monoclinic Fe<sub>3</sub>Ga<sub>4</sub> (C2/m)
functional: r²SCAN
bulk modulus B: 125 GPa

cubic K<sub>4</sub>(O<sub>2</sub>)<sub>6</sub>Br (Im-3)
functional: r2SCAN shifted to the HSE06 gap
α at 589 nm (direct transitions only): 7.7 per μm
photovoltaic efficiency limit of a 0.5 μm film from direct optical transitions: 22.4 %

RbLi6SbO6 (R-3m)
functional: r²SCAN
VB1–VB2 splitting: 0.33 eV

rhombohedral Sr<sub>2</sub>ZnAl (R3m)
functional: r2SCAN+rVV10
remark: metallic, and in good metals electrons carry most of the heat
electronic thermal conductivity at 300 K from the Wiedemann–Franz law (r2SCAN): 19 W/(m·K)
Pugh's ratio B/G: 1.77
longitudinal sound velocity: 3.46 km s⁻¹
S-wave velocity V<sub>S</sub>: 1.97 km s⁻¹
Debye velocity: 2.19 km s⁻¹
Debye temperature T<sub>D</sub>: 199 K
theoretical minimum κ<sub>L</sub>: 0.38 W/(m·K)

hexagonal Zr<sub>6</sub>PdSb<sub>2</sub> (P-62m)
functional: r²SCAN
ΔE<sub>f</sub>: -0.68 eV per atom

triclinic Y<sub>2</sub>(SeO<sub>3</sub>)<sub>3</sub> (yttrium selenite) (P-1)
functional: r²SCAN
average volume per atom: 15.3 Å³/atom

Cs2Na(CO3)2 (R-3m)
functional: r²SCAN
calculated density: 3.76 g/cm³

tetragonal Ca<sub>2</sub>IrPd<sub>3</sub>Sb<sub>4</sub> (P-4m2)
functional: r²SCAN
calculated density: 8.02 g/cm³

hexagonal Zr<sub>5</sub>AlPb<sub>3</sub> (P6<sub>3</sub>/mcm)
functional: r²SCAN
small-sphere absorption in water over the 400–700 nm range: 13 μm²/μm³
small-sphere absorption in water over the 700–1350 nm range: 5.0 μm²/μm³

rhombohedral RbBiBe<sub>2</sub>F<sub>8</sub> (R32)
functional: r²SCAN
Rb 4p electron count per atom (filled states): 6.0
normalized first moment of the occupied Rb 4p projected density of states about the VBM: -6.44 eV
Bi 6s electron count per atom (filled states): 1.9
normalized first moment of the occupied Bi 6s projected density of states about the VBM: -6.93 eV
Bi 6p electron count per atom (filled states): 0.9
normalized first moment of the occupied Bi 6p projected density of states about the VBM: -4.11 eV

hexagonal TiPdP (P-62m)
functional: r²SCAN
lightness in the CIE L*a*b* color space: 77
CIE a*: 0.00
b*: 5
C*: 5

KTlTe5 (Cm)
functional: r2SCAN+rVV10
occupied Te 5s band centre relative to E<sub>F</sub>: -11.24 eV
Te 5p electron count per atom (filled states): 4.2
occupied Te 5p band centre relative to E<sub>F</sub>: -2.80 eV